α-Al2O3(0001) surface without adsorbates, band of the antisymmetric Mo-F stretch of F bonded to Mo (one mode per cell) at the reacting site after the step MoF6 → MoF5* + F*, cell area 1.4 nm² by r²SCAN+rVV10 (remark: the product may have lower forms; less sure, as it couples to atoms that were held) => contrib. of named motion to band 61 %
gas-phase dissociative ionization e⁻ + NiF(iPr-amd) → NiF + iPr-amd⁺ (rearranged) + 2 e⁻, iPr-amd: N,N'-diisopropylacetamidinato by B2GP-PLYP-D3(BJ)//ωB97X-D3(BJ) (remark: not checked against measurements) => thermodynamic threshold energy at 0 K 9.07 eV
tungsten disilicide (I4/mmm, no. 139), diffusion of interstitial F, highest saddle point for diffusion in the (001) plane, F coordinated by 2 Si and 1 W by r²SCAN => F Bader charge -1.04 e, F Bader volume 7.9 Å^3
amorphous Ga2O3, Ga atom (bonded to 4 O; 3.99 Å from the defect) at an O vacancy holding two H (charge +2; as one H on metal and a hydroxyl; the missing O was bonded to 3 Ga; nearest metals Ga at 1.8 Å, Ga at 1.9 Å, Ga at 2.3 Å, Ga at 3.0 Å and Ga at 3.7 Å) by r²SCAN (remark: not checked against measurements; a learned potential made the glass; without the cell's charged background, about 0.2 eV higher per unit of positive charge; with the core hole its sign may differ) => initial-state gallium 1s core-electron binding energy minus its mean value in the film without defects 0.05 eV, ΔEB(Ga 1s, initial state) with respect to the same site in the defect-free cell 0.24 eV